crystal  system  method  remark  result
OH-terminated α-cristobalite SiO2(101) bearing 4.9 single Si–OH groups per square nanometer  C atom (in a molecule with no bond to the surface; bonded to H, 2 C and Hf; one of 10 alike) of intact adsorbed HfCp2Me2, surface concentration Γ = 0.61 nm⁻²  PBEsol ΔSCF on r²SCAN+rVV10 geometries  not checked against measurements  core-level C 1s binding-energy shift (relative to C bonded to H, 2 C and Hf in gaseous HfCp2Me2) -0.41 eV
bare Ru(0001) surface  C atom (bonded to H and 2 C, and to Ru of the surface; one of 5 alike) of intact adsorbed benzaldehyde, surface concentration Γ = 0.99 nm⁻²  RPBE ΔSCF on r²SCAN+rVV10 geometries  not checked against measurements  core-level C 1s binding-energy shift (relative to C bonded to H and 2 C in gaseous benzaldehyde, a mean over 5 such atoms, after adding the adsorbate-free surface's work function) -1.44 eV
surface-hydroxylated (0001) α-Al2O3 (areal density of bridging OH = 15.3 nm⁻²)  C atom (in C4H10AlO; bonded to 3 H and C; one of 2 alike) of the adsorbed product of the step O-H* + AlMe2(OiPr) → O-AlMe(OiPr)* + CH4, surface concentration Γ = 0.73 nm⁻²  r²SCAN ΔSCF on r²SCAN+rVV10 geometries  not checked against measurements; the product may have lower forms  C 1s core-level shift with respect to C bound to 3 H and one C in gas-phase dimethylaluminum isopropoxide (DMAI) -1.46 eV; initial-state part of the C 1s shift (relative to C bonded to 3 H and C in gaseous AlMe2(OiPr)) -0.76 eV
aminated monoclinic HfO2(001) with 3.8 × 10¹⁴ cm⁻² bridging NH2 and 3.8 × 10¹⁴ cm⁻² bridging OH  C atom (bonded to 2 C and O) of intact adsorbed hexafluoroacetylacetone (enol), surface concentration Γ = 0.95 nm⁻²  r²SCAN ΔSCF on r²SCAN+rVV10 geometries  not checked against measurements; the surface is metastable, as it has a lower form; at best metastable, as a reacted form is lower; a bond of the surface opens  ΔEB(C 1s) vs. C bonded to O and 2 C in Hhfac(g) (heavy-neighbor distances 1.31, 1.36 and 1.52 Å) -3.12 eV; initial-state part of the C 1s shift (relative to C bonded to O and 2 C in gaseous Hhfac, 1.31, 1.36 and 1.52 Å from its heavy neighbours) -2.16 eV; final-state (screening) part of the C 1s shift (relative to C bonded to O and 2 C in gaseous Hhfac, 1.31, 1.36 and 1.52 Å from its heavy neighbours) -0.96 eV
hydroxylated (-111) surface of monoclinic ZrO2 with 4.5 bridging OH groups per nm²  C atom (in C5HF6O2; bonded to 3 F and C; one of 2 alike) of reacted hexafluoroacetylacetone (enol) (split into C5HF6O2 (on Zr) and H (on O)), surface concentration Γ = 0.75 nm⁻²  r²SCAN ΔSCF on r²SCAN+rVV10 geometries  not checked against measurements; other products may be lower  C 1s core-level shift relative to C bonded to 3 F and C in gas-phase Hhfac, averaged over 2 such atoms -1.48 eV; initial-state part of the C 1s shift (relative to C bonded to 3 F and C in gaseous Hhfac, a mean over 2 such atoms) -0.29 eV; final-state (screening) part of the C 1s shift (relative to C bonded to 3 F and C in gaseous Hhfac, a mean over 2 such atoms) -1.19 eV
clean β-Si3N4(0001) surface  C atom (in C9H24HfN3; bonded to 3 H, N and Hf) of the adsorbed product of the step Hf(NEtMe)4 → Hf(NEtMe)3* + NEtMe*, surface concentration Γ = 0.67 nm⁻²  HSE06 ΔSCF on r²SCAN+rVV10 geometries  not checked against measurements; the surface is metastable, as it has a lower form; the product may have lower forms  core-level C 1s binding-energy shift relative to C bonded to 3 H and N in gaseous Hf(NEtMe)4, a mean over 4 such atoms 1.95 eV
4H-SiC with a nitrided SiO2 dielectric on its polar faces  C atom (bonded to 3 Si at 1.83 to 1.85 Å and 1 Al at 1.91 Å; bonded to the added Al; 4.0 Å into the 4H-SiC from the interface at the Si face (0001) of 4H-SiC) at Al on Si's site with added H (charge 0; 1.5 Å into the 4H-SiC from the interface at the Si face (0001) of 4H-SiC) in a stack  HSE06 ΔSCF  atoms' shifts narrowly missed their lab check; one small model of the interface  C 1s BE shift vs. the same atom without the defect -0.51 eV
bare Au(111) surface  C atom (in CH3; bonded to 3 H, and to Au of the surface) of the adsorbed product of the step AlMe3 → AlMe2* + Me*, surface concentration Γ = 0.86 nm⁻²  PBEsol ΔSCF on r²SCAN+rVV10 geometries  not checked against measurements; the real surface's full reconstruction is left out; the product may have lower forms  ΔBE(C 1s) vs. C bonded to 3 H and Al in AlMe3(g) (adsorbate-free surface work function added) -1.37 eV
Si(100)-(2×1), with one H on each dimer atom  C atom (in C6H18N3V; bonded to 3 H and N; one of 6 alike) of the adsorbed product of the step Si-H* + V(NMe2)4 → Si-V(NMe2)3* + HNMe2, coverage 0.85 per nm²  PBEsol ΔSCF on r²SCAN+rVV10 geometries  not checked against measurements; the product may have lower forms  C 1s CLS relative to C coordinated to 4 H in an isolated CH4 molecule -0.27 eV